{"compound": "InCu4Sn", "space_group": "F-43m", "method": "MVS", "density of states within about 0.2 eV of the Fermi energy [states/eV per atom]": 0.253}
{"compound": "La2LuAlS6", "space_group": "R3", "method": "DD-RSH-CAM", "calculated electronic band gap [eV]": 3.3}
{"compound": "V4N3", "space_group": "I4/mmm", "method": "PET-OMat-S (machine-learned potential)", "remark": "without LO-TO splitting", "highest phonon wavenumber at q = 0 (without LO–TO splitting) [cm⁻¹]": 652}
{"compound": "In", "space_group": "I4/mmm", "system": "uniaxial strain ∥ [001]: -1%", "method": "BLYP", "remark": "doubtful", "total energy per atom referenced to zero strain [meV atom⁻¹]": 0.079, "applied uniaxial stress (σ > 0 for tension) [GPa]": -0.038}
{"compound": "In3Al2Sb2As3", "space_group": "R3m", "system": "-2% uniaxial strain along [1-100]", "method": "PBEsol", "total energy per atom referenced to zero strain [meV atom⁻¹]": 2.034, "applied uniaxial stress (σ > 0 for tension) [GPa]": -1.284}
{"compound": "IrCu3", "space_group": "I4/mmm", "method": "r2SCAN", "density of states within about 0.2 eV of the Fermi energy [states/eV per atom]": 0.719, "⟨v_F⟩ [10⁵ m/s]": 2.530, "Drude plasma energy ħω_p averaged over directions [eV]": 3.233, "Drude ħω_p (ab-plane component) [eV]": 3.552, "unscreened plasma frequency along c [eV]": 2.474, "directionally averaged resistivity–mean free path product [10⁻¹⁶ Ω m²]": 14.40}
{"compound": "CaCu2Si", "space_group": "R-3m", "method": "optB86b-vdW", "density of states within about 0.2 eV of the Fermi energy [states/eV per atom]": 0.334, "⟨v_F⟩ [10⁵ m/s]": 6.937}
{"compound": "La2Zr3Zn2", "space_group": "R3m", "method": "HISS", "density of states within about 0.2 eV of the Fermi energy [states/eV per atom]": 0.581}
{"compound": "Ga2Al4P3Bi3", "space_group": "P-4m2", "method": "PET-MAD-S 1.6+D3(BJ) (machine-learned potential)", "min. optical phonon freq. at Γ (imag. as negative) [cm⁻¹]": 37.73, "Tr(κ_L)/3 at 300 K [W/m·K]": 14.20, "lattice contribution to the thermal conductivity normal to the c axis at 300 K [W/m·K]": 16.30, "lattice thermal conductivity κ_L along c at 300 K [W/m·K]": 9.984, "mean κ_lat of the monoisotopic crystal at T = 300 K [W/m·K]": 14.25}
{"compound": "Hg6S4SeTe", "space_group": "P3m1", "method": "r2SCAN", "min. optical phonon freq. at Γ (imag. as negative) [cm⁻¹]": 12.03}
{"compound": "Na2GeSeTe", "space_group": "P2_1/m", "method": "vdW-DF-cx", "remark": "doubtful: it includes the strain energy of another functional's geometry", "heat of formation [eV per atom]": -0.7}
{"compound": "BaCuGe3", "space_group": "I4mm", "method": "HSE06", "heat of formation [eV per atom]": -0.4}
{"compound": "ordered BaTe0.75S0.25", "space_group": "Pm-3m", "method": "HSE06", "calculated electronic band gap [eV]": 2.4}
{"compound": "VTiCN", "space_group": "I4_1md", "method": "PBEsol", "second-order elastic constant C33 [GPa]": 607.1, "second-order elastic constant C44 [GPa]": 178.1, "Poisson's ratio (Hill)": 0.220, "polycrystalline longitudinal sound velocity [km s⁻¹]": 10.11, "speed of sound (shear waves, polycrystal) [km s⁻¹]": 6.061, "Debye characteristic temperature from elastic data [K]": 957.1}
{"compound": "LuZnPO", "space_group": "R-3m", "system": "uniaxial strain ∥ [1-100]: -0.8%", "method": "r2SCAN", "static relative permittivity": 18}
{"compound": "Ta3Pd", "space_group": "Cmmm", "method": "PBEsol", "min. optical phonon freq. at Γ (imag. as negative) [cm⁻¹]": 62.08, "electron-phonon interaction constant lambda": 0.632, "mean free path l_e of conduction electrons at 300 K [nm]": 4.328}
{"compound": "MoNiAl2", "space_group": "Fm-3m", "system": "+2% biaxial strain in the (001) plane", "method": "MACE-MPA-0 (machine-learned potential)", "V/N [Å^3/atom]": 13}
{"compound": "Hf2Ti2CN3", "space_group": "P3m1", "method": "SevenNet-l3i5 (machine-learned potential)", "bulk modulus B [GPa]": 240}
{"compound": "FeAu2Cu", "space_group": "P4/mmm", "method": "PET-OMat-S (machine-learned potential)", "heat of formation [eV per atom]": 0.0}
{"compound": "Rh3Pt", "space_group": "I4/mmm", "method": "PBEsol", "V/N [Å^3/atom]": 14}
{"compound": "HfNb3CN3", "space_group": "Amm2", "method": "PBEsol", "bulk modulus B [GPa]": 303}
{"compound": "Ba5AsP7", "space_group": "Cm", "method": "HSE06", "calculated lowest direct band-gap energy E_dir [eV]": 1.716}
{"compound": "Os2O5", "space_group": "C2/m", "method": "r2SCAN", "remark": "without LO-TO splitting", "highest phonon wavenumber at q = 0 (without LO–TO splitting) [cm⁻¹]": 850}
{"compound": "ordered Hf1.5Zr0.5Sn", "space_group": "P-4m2", "system": "(001) in-plane biaxial strain of -1%", "method": "PBEsol", "density of states within about 0.2 eV of the Fermi energy [states/eV per atom]": 0.652, "total energy per atom referenced to zero strain [meV atom⁻¹]": 2.304, "half-trace of the in-plane stress tensor (compression negative) [GPa]": -1.570}